First-principles data

At the DFT-PBEsol level, the Ni vacancy on Ni/Si-terminated fluorite NiSi2(331) (ideal cut, lowest-energy termination) (remark: not checked against measurements; its lowest form is Si vacancy plus Si on Ni's site; which defect holds an off-stoichiometry is unsure; this ideal face wouldn't be stable in equilibrium) shows an effective formation energy (stoichiometric bulk reference, 300 °C) of 0.19 eV.

According to r²SCAN+rVV10, isolated Cu atom on defective free-standing ML GaS (one V_S, upper face) (as adsorbed, bottom-side approach) has a Bader charge of Cu of 0.56 e, a μ_Cu (Hirshfeld) of 0.00 Bohr magnetons, a total magnetic moment of 1 Bohr magnetons and a shortest Cu-S distance of 2.26 Å.

According to ωB97M-V//ωB97X-D3(BJ), gaseous Ir(CO)3(NO) (name: tricarbonyl(nitrosyl)iridium) (remark: not checked against measurements; far from the other functionals) has a first adiabatic ionization energy of 7.80 eV.

According to r²SCAN-D4//ωB97X-D3(BJ), the gas-phase ion-pair formation e⁻ + YH(OMe)2 → Y(OMe)2⁺ + H⁻ + e⁻ (remark: not checked against measurements) has a thermodynamic threshold (T = 0 K) of 7.54 eV.

According to ωB97M-V//ωB97X-D3(BJ), the gas-phase dissociative electron attachment e⁻ + OsMe3 → OsMe2⁻ + CH3 (remark: not checked against measurements) has a thermodynamic threshold (T = 0 K) of 1.45 eV.

According to CCSD(T)//ωB97X-D3(BJ), the gas-phase conversion of IrCl(CO)₃ to Ir(SiH₃)(CO)₃ via silylation by Si₂H₆ with release of SiH₃Cl (remark: not checked against measurements) has an enthalpy change of the reaction at 298 K of -53.4 kJ mol⁻¹.

According to LDA on r²SCAN+rVV10 geometries, a shorted capacitor of tetragonal (P4mm) BaTiO3 (001) between Ir(001) electrodes (16 cation planes thick, ending in TiO2 below and BaO above, fcc Ir strained to fit the film, abrupt single-domain model, at the bottom electrode) (remark: the same calculation in r2SCAN+rVV10 missed its lab check; a band edge may be pinned at the Fermi level; carriers spilled into the film in r2SCAN+rVV10, so barriers and fields reflect a pinned band edge, not the interface; includes any change in the interface's bonding) has an n-type SBH difference between polarization states (away from minus toward the electrode) of 0.52 eV.

According to PBEsol on r²SCAN+rVV10 geometries, a shorted capacitor of polar (Pca21) Hf0.5Zr0.5O2 (111) between Ru(0001) electrodes (6 cation planes thick, ordered alloy, hcp Ru strained to fit the film, abrupt single-domain model, polarization counted from cubic fluorite, with Y in place of all the outermost cations and 1/2 O removed for each outermost cation at its top interface, at the top electrode) (remark: the same calculation in r2SCAN+rVV10 missed its lab check; includes any change in the interface's bonding) has an n-type SBH difference between polarization states (away from minus toward the electrode) of 0.45 eV.

According to transition-state theory on optB88-vdW//r²SCAN+rVV10 (no better than guessing on published processes), the initial uptake of RuO4 after the inhibitor pivalic acid (100 Pa; a layer with a one-molecule gap in each cell wherever it stays) on clean Cu(111) vs. SiOCH modelled as methylated a-SiO₂ with 2.8 Si-CH₃/nm² and 1.4 OH/nm² (precursor partial pressure 10 Pa) (remark: r2SCAN+rVV10 missed its lab check on sticking probabilities; first steps on ideal surfaces, not a film's selectivity; one patch of a glass that a learned potential made; the slab may have a lower form; this approach missed its lab check on selectivity; uptake on Cu(111) is rough; uptake on SiOCH may be too low) has a log10 of the Cu(111)/SiOCH uptake rate ratio at 150 °C of 12.0, a log10 of the Cu(111)/SiOCH uptake rate ratio at 250 °C of 10.5 and a log10 of the Cu(111)/SiOCH uptake rate ratio at 350 °C of 9.5.

According to HSE06 on r²SCAN+rVV10 geometries, a substrate-free Hf₀.₅Zr₀.₅O₂ film with a thickness of 5 cation layers, cut parallel to the (110) plane of the polar Pca21 crystal (polar axis along c, alternating Hf and Zr planes, clean surfaces) (remark: not checked against measurements; the k-mesh can miss a band edge) has a depth of the bulk conduction band minimum below the higher of the two surface vacuum levels of 1.40 eV and an electron affinity from the bulk CBM at the surface with the lower vacuum level of 1.11 eV.

At the ωB97X-D3(BJ) level, gaseous Mo(C6H6)(CO)3⁻ (doublet, anion of: (benzene)tricarbonylmolybdenum) shows a shortest center-to-ligand Mo-C distance of 1.934 Å, a maximum Mo–C distance (central atom to ligand) of 2.736 Å, a minimum C-Mo-C angle of 85 degrees, a widest angle at molybdenum between two Mo–C bonds of 89 degrees, a smallest C-Mo-C6H6 angle of 119 degrees and a largest C-Mo-C6H6 angle of 130 degrees.

According to PBEsol ΔSCF on r²SCAN+rVV10 geometries, a surface F atom (bonded to 3 Zn; 1.9 Å below the surface's top heavy atom; one of 4 alike) of fluorinated wurtzite ZnO(10-10), with 11.9 F per nm² (remark: its lab check passed, but had no case like this; the surface is metastable, as it has a lower form) has a F 1s binding energy (referenced to the vacuum level, calibrated to one measured line) of 691.76 eV.